DFT results

formula	system	method	remark	result
the transition state of the gas-phase silylation SiCl4 + SiHCl3 → Si2Cl6 + HCl	singlet path	ωB97X-D3(BJ)	-	Si-Cl distance (breaking bond) 2.49 Å; Si-Cl Mayer bond order (breaking bond) 0.58; H-Si distance (breaking bond) 1.77 Å; H-Si Mayer bond order (breaking bond) 0.32; Si-Si distance (forming bond) 2.65 Å; Si-Si Mayer bond order (forming bond) 0.50
gaseous SiCl(OMe)2⁺	singlet, cation of: chlorodimethoxosilicon	ωB97X-D3(BJ)	-	Si-Cl distance 1.953 Å; Si-O distance (center to ligand) 1.558 Å; smallest Cl-Si-O angle 118 degrees; largest Cl-Si-O angle 122 degrees; O-Si-O angle 121 degrees
gaseous SiCl3(NHMe)⁺	doublet, cation of: trichloro(methylamino)silane	ωB97X-D3(BJ)	-	Si-Cl distance (center to ligand) 1.988 Å; Si-N distance 1.839 Å; smallest Cl-Si-Cl angle 114 degrees; largest Cl-Si-Cl angle 115 degrees; smallest Cl-Si-N angle 103 degrees; largest Cl-Si-N angle 104 degrees
transition state of the gas-phase ligand exchange TiCpCl3 + Si2H6 → TiHCpCl2 + SiH3SiH2Cl	singlet pathway	ωB97X-D3(BJ)	-	Si-Cl distance (forming bond) 2.33 Å; Si-Cl Mayer bond order (forming bond) 0.62
abstraction reaction SiCl(CH₃)₃ + SiH₃ → Si(CH₃)₃ + SiH₃Cl in the gas phase	-	ωB97X-D3(BJ)	-	Si-Cl distance (reacting bond in the first reactant) 2.08 Å; Si-Cl Mayer bond order (reacting bond in the first reactant) 1.09; Hirshfeld charge on the Si in the first reactant 0.39 e
gas-phase ligand-exchange reaction SiH₂I₂ + AlCl₃ → SiHClI₂ + AlHCl₂	-	ωB97X-D3(BJ)	-	Si-Cl distance (new bond in the first product) 2.03 Å; Si-Cl Mayer bond order (new bond in the first product) 1.21; Hirshfeld charge on the Si in the first product 0.25 e; Al-H distance (new bond in the second product) 1.56 Å; Al-H Mayer bond order (new bond in the second product) 0.96; Hirshfeld charge on the Al in the second product 0.54 e
the transition state of the gas-phase reaction MoCl5 + cyclo[OSiH2OSiH2OSiH2] → Mo(OSiH2OSiH2OSiH2Cl)Cl4	doublet path; second reactant: a molecular model of a siloxane ring of three Si; surface modeled: silica	ωB97X-D3(BJ)	-	Si-Cl distance (forming bond) 2.29 Å; Si-Cl Mayer bond order (forming bond) 0.68
first-order saddle point on the gas-phase potential energy surface for SiCl(CH₃)₃ + SiH(OSiH₃)₃ → Si(CH₃)₃(Si(OSiH₃)₃) + HCl	singlet path; second reactant: a molecular model of a hydride; surface modeled: silica	ωB97X-D3(BJ)	-	Si-Cl distance (breaking bond) 3.14 Å; Si-Cl Mayer bond order (breaking bond) 0.15; H-Si distance (breaking bond) 1.69 Å; H-Si Mayer bond order (breaking bond) 0.36; Si-Si distance (forming bond) 2.61 Å; Si-Si Mayer bond order (forming bond) 0.49
second transition state in the aqueous cleavage of the Si-Cl bond of Si(SiH3)3-Cl (a cluster model of silicon after a halogen's etch) by HO2⁻ (keeping its O-O bond)	3 further explicit waters, etchant at 1 mol/L, associative path; at this point: Si-Cl breaks and H transfer	B3LYP-D4/C-PCM	-	Si-Cl distance (bond to the leaving group) 2.866 Å; magnitude of the imaginary frequency 255 cm-1
gas-phase oxidative addition Mo(CH2CHCH2)Cp(CO) + SiH2Cl2 → Mo(CH2CHCH2)(SiH2Cl)CpCl(CO)	-	ωB97X-D3(BJ)	-	Si-Cl distance (broken bond, in the product) 2.74 Å; Si-Cl Mayer bond order (broken bond, in the product) 0.16; Mo-Si distance (new bond in the product) 2.48 Å; Mo-Si Mayer bond order (new bond in the product) 0.85; Mo-Cl distance (new bond in the product) 2.49 Å; Mo-Cl Mayer bond order (new bond in the product) 0.83
the transition state of the gas-phase ligand exchange InCl3 + Si2H6 → InHCl2 + SiH3SiH2Cl	singlet path	ωB97X-D3(BJ)	-	Si-Cl distance (forming bond) 2.43 Å; Si-Cl Mayer bond order (forming bond) 0.58
first-order saddle point on the gas-phase potential energy surface for SiCl(CH₃)₃ + Si(OH)₂(OSiH₃)₂ → Si(CH₃)₃(OSi(OH)(OSiH₃)₂) + HCl	singlet path; second reactant: a molecular model of a geminal silanol; surface modeled: silica	ωB97X-D3(BJ)	-	Si-Cl distance (breaking bond) 2.51 Å; Si-Cl Mayer bond order (breaking bond) 0.57; H-O distance (breaking bond) 0.98 Å; H-O Mayer bond order (breaking bond) 0.84; Si-O distance (forming bond) 2.00 Å; Si-O Mayer bond order (forming bond) 0.55
transition state of the gas-phase oxidative addition MoCp2 + SiH2Cl2 → Mo(SiH2Cl)Cp2Cl	singlet pathway	ωB97X-D3(BJ)	spin-contaminated	Si-Cl distance (breaking bond) 2.05 Å; Si-Cl Mayer bond order (breaking bond) 1.09; Mo-Si distance (forming bond) 3.54 Å; Mo-Si Mayer bond order (forming bond) 0.10; Mo-Cl distance (forming bond) 3.17 Å; Mo-Cl Mayer bond order (forming bond) 0.13
gaseous SiCl(OH)3	name: chlorotrihydroxysilane	ωB97X-D3(BJ)	-	Si-Cl distance 2.058 Å; Si-O distance (center to ligand) 1.624 Å; Cl-Si-O angle 109 degrees; O-Si-O angle 110 degrees
Si(OH)(CH₃)₃···SiCl(OSiH₃)₃ product complex formed from SiCl(CH₃)₃ and Si(OH)(OSiH₃)₃ in the gas phase	singlet; second reactant: a molecular model of a lone silanol; surface modeled: silica	ωB97X-D3(BJ)	-	Si-Cl distance (bond that the reaction forms) 2.05 Å; Si-Cl Mayer bond order (bond that the reaction forms) 1.12
the product complex of the gas-phase silylation MoCl4 + Si2H6 → Mo(SiH3)Cl3 + SiH3Cl	triplet	ωB97X-D3(BJ)	-	Si-Cl distance (bond that the reaction forms) 2.10 Å; Si-Cl Mayer bond order (bond that the reaction forms) 0.94
reactant complex of the gas-phase oxidative addition Ir(acac) + SiH2Cl2 → Ir(SiH2Cl)(acac)Cl	singlet; acac: acetylacetonate	ωB97X-D3(BJ)	-	Si-Cl distance (bond that the reaction breaks) 2.08 Å; Si-Cl Mayer bond order (bond that the reaction breaks) 1.01; Ir-Si distance (bond that the reaction forms) 3.44 Å; Ir-Si Mayer bond order (bond that the reaction forms) 0.04; Ir-Cl distance (bond that the reaction forms) 2.36 Å; Ir-Cl Mayer bond order (bond that the reaction forms) 0.45
the reactant complex of the gas-phase reaction HCl + SiH(NH2)3 → H2 + SiCl(NH2)3	singlet; second reactant: a molecular model of a hydride on nitride; surface modeled: silicon nitride	ωB97X-D3(BJ)	-	Si-Cl distance (bond that the reaction forms) 3.87 Å; Si-Cl Mayer bond order (bond that the reaction forms) 0.03
the reactant complex of the gas-phase silylation CuCl + Si2Cl6 → Cu(SiCl3) + SiCl4	singlet	ωB97X-D3(BJ)	-	Si-Cl distance (bond that the reaction forms) 5.06 Å; Si-Cl Mayer bond order (bond that the reaction forms) 0.00
transition structure for gas-phase silyl-group transfer between RhCl(PF₃)₂ and Si₂H₆ to form Rh(SiH₃)(PF₃)₂ and SiH₃Cl	step 2 of the 2-step singlet mechanism	ωB97X-D3(BJ)	-	Si-Cl distance (bond that the reaction forms) 2.19 Å; Si-Cl Mayer bond order (bond that the reaction forms) 0.79
the transition state of the gas-phase silylation Ni(tmeda)Cl2 + Si2H6 → Ni(tmeda)(SiH3)Cl + SiH3Cl	triplet path; tmeda: tetramethylethylenediamine	ωB97X-D3(BJ)	-	Si-Cl distance (forming bond) 2.25 Å; Si-Cl Mayer bond order (forming bond) 0.75
activated complex of the bimolecular gas-phase abstraction in which SiCl₄ and SiH₃ react to form SiCl₃ and SiH₃Cl	reaction path with 2S+1 = 2	ωB97X-D3(BJ)	-	Si-Cl distance (breaking bond) 2.30 Å; Si-Cl Mayer bond order (breaking bond) 0.77; Si-Cl distance (forming bond) 2.38 Å; Si-Cl Mayer bond order (forming bond) 0.59
complex formed between SiCl₃(CH₂CH₂CH₃) and Si(OH)(OSiH₃)₃ in the gas phase before they react to yield SiCl₂(OH)(CH₂CH₂CH₃) and SiCl(OSiH₃)₃	singlet; second reactant: a molecular model of a lone silanol; surface modeled: silica	ωB97X-D3(BJ)	-	Si-Cl distance (bond that the reaction breaks) 2.04 Å; Si-Cl Mayer bond order (bond that the reaction breaks) 1.15; Si-O distance (bond that the reaction breaks) 1.64 Å; Si-O Mayer bond order (bond that the reaction breaks) 1.26; Si-O distance (bond that the reaction forms) 3.56 Å; Si-O Mayer bond order (bond that the reaction forms) 0.03
the reactant complex of the gas-phase ligand exchange InCl3 + SiH3N(CH3)2 → In(N(CH3)2)Cl2 + SiH3Cl	singlet	ωB97X-D3(BJ)	-	Si-Cl distance (bond that the reaction forms) 3.86 Å; Si-Cl Mayer bond order (bond that the reaction forms) 0.00
TS of the protolysis SiH₂Cl₂(g) + N₂H₄(g) → SiH₂ClNHNH₂(g) + HCl(g)	singlet pathway	ωB97X-D3(BJ)	-	Si-Cl distance (breaking bond) 3.13 Å; Si-Cl Mayer bond order (breaking bond) 0.17; H-N distance (breaking bond) 1.20 Å; H-N Mayer bond order (breaking bond) 0.54; Si-N distance (forming bond) 1.81 Å; Si-N Mayer bond order (forming bond) 0.98
the reactant complex of the gas-phase reaction HfCl4 + Si(NH2)4 → Hf(NH2)Cl3 + SiCl(NH2)3	singlet; second reactant: a molecular model of an amino group; surface modeled: silicon nitride	ωB97X-D3(BJ)	-	Si-Cl distance (bond that the reaction forms) 3.45 Å; Si-Cl Mayer bond order (bond that the reaction forms) 0.05
an intermediate of the gas-phase reaction SiCl(CH3)3 + Si(NH2)4 → Si(CH3)3(NHSi(NH2)3) + HCl	singlet, whose only reacting bonds are the old H-N and the new Si-N; second reactant: a molecular model of an amino group; surface modeled: silicon nitride	ωB97X-D3(BJ)	-	Si-Cl distance (bond that the reaction breaks) 3.96 Å; Si-Cl Mayer bond order (bond that the reaction breaks) 0.00; H-N distance (bond that the reaction breaks) 1.10 Å; H-N Mayer bond order (bond that the reaction breaks) 0.69; Si-N distance (bond that the reaction forms) 1.82 Å; Si-N Mayer bond order (bond that the reaction forms) 0.87
saddle point for the gas-phase BCl₃ + SiH₂Cl₂ → BHCl₂ + SiHCl₃ ligand-exchange reaction	singlet pathway	ωB97X-D3(BJ)	-	Si-Cl distance (forming bond) 2.39 Å; Si-Cl Mayer bond order (forming bond) 0.55
saddle point for the gas-phase WCl₅ + SiH₂Cl₂ → WHCl₄ + SiHCl₃ ligand-exchange reaction	reaction path with 2S+1 = 2	ωB97X-D3(BJ)	-	Si-Cl distance (forming bond) 2.25 Å; Si-Cl Mayer bond order (forming bond) 0.76
reactant complex of the gas-phase oxidative addition Ru(dmbd)(CO)2 + SiH2Cl2 → Ru(SiH2Cl)(dmbd)Cl(CO)2	singlet; dmbd: 2,3-dimethylbutadiene	ωB97X-D3(BJ)	-	Si-Cl distance (bond that the reaction breaks) 2.09 Å; Si-Cl Mayer bond order (bond that the reaction breaks) 1.07; Ru-Si distance (bond that the reaction forms) 2.36 Å; Ru-Si Mayer bond order (bond that the reaction forms) 0.80; Ru-Cl distance (bond that the reaction forms) 3.70 Å; Ru-Cl Mayer bond order (bond that the reaction forms) 0.03
[HfCl₄···Si(NH₂)₄]‡ transition state on the gas-phase pathway to Hf(NH₂)Cl₃ + SiCl(NH₂)₃	singlet path; second reactant: a molecular model of an amino group; surface modeled: silicon nitride	ωB97X-D3(BJ)	another of the model's groups binds in the highest saddle, which may lie too low	Si-Cl distance (forming bond) 2.34 Å; Si-Cl Mayer bond order (forming bond) 0.75
the transition state of the gas-phase ligand exchange SiCl4 + Zn(C2H5)2 → SiCl3CH2CH3 + Zn(C2H5)Cl	singlet path	ωB97X-D3(BJ)	-	Si-Cl distance (breaking bond) 2.09 Å; Si-Cl Mayer bond order (breaking bond) 1.03; Zn-C distance (breaking bond) 2.05 Å; Zn-C Mayer bond order (breaking bond) 0.62; Si-C distance (forming bond) 2.45 Å; Si-C Mayer bond order (forming bond) 0.43